zinc-blende GaAs [F-43m], interstitial P, in the lowest form on its migration path by r2SCAN meta-GGA (remark: this method missed its lab check) → P_min (q = -1, EF at VBM), lowest principal value of the elastic dipole tensor Pij (P > 0 for expansion) 7.1 eV, intermediate principal component of the defect elastic dipole in charge state -1, Fermi energy at the valence-band maximum, positive for a defect that expands the host 10.1 eV, P1 in the -1 charge state for EF = Ev (elastic dipole principal values ordered P1 ≥ P2 ≥ P3, positive for dilatation of the crystal) 16.7 eV